Calculated properties

Within r2SCAN, Cu3Pt12W [P4/mmm, #123] is found to have a density of states within about 0.4 eV of the Fermi energy of 0.781 states/eV per atom.
A neutral C interstitial in MoZn3 [Pm-3m] (32-atom cell, Zn-rich) was studied in r²SCAN+SOC, where its energy of formation equals 1.6 eV.
ZnCaO2 [Pmmn, #59] was studied in PBEsol, where its average electron effective mass equals 0.31 m0.
Within r2SCAN, WGeAs [C2/m] is found to have an a-axis length of 9.227 angstrom, a cell length b of 3.300 angstrom and a lattice constant c of 7.685 angstrom.
Within r²SCAN+rVV10, a Sn dopant on a Fe site in Al6Fe [Cmcm, #63] (doped with 16.7% tin) is found to have a density of states within about 0.4 eV of the Fermi energy of 0.390 states/eV per atom.
Within PBEsol+D3, the (110) NaO surface [Cmce, #64] (4.3-Å-thick slab) is found to have an ionization potential (IP) of 2.7 eV.
Mg substituting for Fe in FeF3 [I41/amd] (1 in 8) was studied in r²SCAN+rVV10, where its substitution energy equals -1.4 eV.
Within HSE06, a sheet of Ge4SeSTe2 is found to have a calculated band gap of 1.0 eV.
Au2Sr4N [I4/mmm, #139] was studied in PBEsol, where its lowest zone-center optical phonon frequency (negative if imaginary) equals 39.98 cm^-1.
Within r2SCAN, neutral antisite Sc on the Te sublattice (site 2 of 2) in Sc6Te3SeS2 [C2/m, #12] (pure-element reservoirs, 36-atom supercell) is found to have an energy of formation of 5.0 eV.
Within r2SCAN, CdZn3S4 [Pm, #6] is found to have an average electron effective mass of 0.19 m0.
the (001) Sn2Pd8Pt surface [Immm, #71] (5.9-Å-thick slab) was studied in LDA (remark: doubtful: it includes the strain energy of another functional's geometry), where its surface energy per unit area equals 1.8 J m⁻².